{"formula": "Sc2In2N", "sg": "R-3m, rhombohedral", "xc": "DFT-r2SCAN", "shear modulus [GPa]": 40, "Young's modulus E [GPa]": 105}